[HSE] monoclinic Gd7ScMo12O48 (Cm): calculated band gap including spin-orbit coupling = 4.93 eV
[r2SCANh] triclinic ZrZn8Si7Sb4As12 (P1): calculated band gap including spin-orbit coupling = 1.34 eV, mass density = 4.94 g/cm³, E_hull (compound itself excluded from the hull) = 87 meV atom⁻¹
[r2SCANh] orthorhombic Ga16Mo7SeO48 (Fmmm): calculated band gap including spin-orbit coupling = 1.88 eV, mass density = 6.00 g/cm³, E_hull (compound itself excluded from the hull) = 79 meV atom⁻¹
[HSE] orthorhombic Pb8ThTi7O32 (Fmm2): calculated band gap including spin-orbit coupling = 2.49 eV, mass density = 7.64 g/cm³, E_hull (compound itself excluded from the hull) = 113 meV atom⁻¹
[r2SCANh] Cu16Al15AsSe16S16 (C2): calculated band gap including spin-orbit coupling = 1.99 eV, mass density = 4.23 g/cm³, E_hull (compound itself excluded from the hull) = 30 meV atom⁻¹
[HSEsol] triclinic BaSr8Hg7S16 (P-1): calculated band gap including spin-orbit coupling = 2.76 eV, mass density = 5.34 g/cm³, E_hull (compound itself excluded from the hull) = 87 meV atom⁻¹
[HSE06+D3] triclinic Sc16In15GaS48 (P1): calculated band gap including spin-orbit coupling = 2.60 eV, mass density = 3.78 g/cm³, E_hull (compound itself excluded from the hull) = 49 meV atom⁻¹
[HSEsol] Mg8Cd8Te3Se12S (C2): calculated band gap including spin-orbit coupling = 2.13 eV, mass density = 4.60 g/cm³, E_hull (compound itself excluded from the hull) = 52 meV atom⁻¹
[HSE] triclinic LaGd3Mo6O24 (P1): calculated band gap including spin-orbit coupling = 4.77 eV
[HSE] monoclinic Ba8Ca7La8Bi8ZnO48 (C2/m): calculated band gap including spin-orbit coupling = 3.64 eV, mass density = 6.83 g/cm³, E_hull (compound itself excluded from the hull) = 22 meV atom⁻¹
[r2SCANh] rhombohedral Zr8O7Se8S (R3): calculated band gap including spin-orbit coupling = 2.47 eV, mass density = 6.01 g/cm³, E_hull (compound itself excluded from the hull) = 75 meV atom⁻¹
[HSEsol] triclinic Mg8Ga16OTe15Se16 (P1): calculated band gap including spin-orbit coupling = 2.05 eV, mass density = 4.87 g/cm³, E_hull (compound itself excluded from the hull) = 57 meV atom⁻¹
[HSE] tetragonal Li8YMg48Sc7O64 (I4/mmm): calculated band gap including spin-orbit coupling = 6.13 eV
[HSE06+D3] monoclinic Pb16O15S (Cm): calculated band gap including spin-orbit coupling = 2.33 eV, mass density = 9.73 g/cm³, E_hull (compound itself excluded from the hull) = 40 meV atom⁻¹
[r2SCANh] monoclinic PbCu16Zn7Si8S32 (Cm): calculated band gap including spin-orbit coupling = 2.49 eV, mass density = 4.16 g/cm³, E_hull (compound itself excluded from the hull) = 14 meV atom⁻¹
[r2SCANh] orthorhombic Ba8Sr8ZrTi15O48 (Imm2): calculated band gap including spin-orbit coupling = 3.14 eV, mass density = 5.62 g/cm³, E_hull (compound itself excluded from the hull) = 15 meV atom⁻¹
[HSE] triclinic Al27As26N (P1): calculated band gap including spin-orbit coupling = 1.88 eV, mass density = 3.71 g/cm³, E_hull (compound itself excluded from the hull) = 36 meV atom⁻¹
[r2SCANh] triclinic Zn15SnSi8O32 (P1): calculated band gap including spin-orbit coupling = 2.44 eV, mass density = 4.31 g/cm³, E_hull (compound itself excluded from the hull) = 48 meV atom⁻¹
[r2SCANh] tetragonal Ag16Zn8ZrSi7Se32 (I-4): calculated band gap including spin-orbit coupling = 2.02 eV, mass density = 5.38 g/cm³, E_hull (compound itself excluded from the hull) = 17 meV atom⁻¹
[r2SCANh] Zn8Ge8WTe7O48 (P312): calculated band gap including spin-orbit coupling = 3.96 eV, mass density = 6.37 g/cm³, E_hull (compound itself excluded from the hull) = 25 meV atom⁻¹
[r2SCANh] monoclinic TlBa16Cu15O24 (Cm): calculated band gap including spin-orbit coupling = 2.60 eV, mass density = 5.21 g/cm³, E_hull (compound itself excluded from the hull) = 38 meV atom⁻¹
[HSE] monoclinic Ba8In8O19 (Cm): calculated band gap including spin-orbit coupling = 2.54 eV, mass density = 6.36 g/cm³, E_hull (compound itself excluded from the hull) = 17 meV atom⁻¹
[HSEsol] monoclinic Al31Ge16BiTe16 (P2): calculated band gap including spin-orbit coupling = 0.92 eV, mass density = 4.16 g/cm³, E_hull (compound itself excluded from the hull) = 26 meV atom⁻¹
[r2SCANh] monoclinic Ag24SbP7Se32 (Cm): calculated band gap including spin-orbit coupling = 1.33 eV, mass density = 5.69 g/cm³, E_hull (compound itself excluded from the hull) = 1 meV atom⁻¹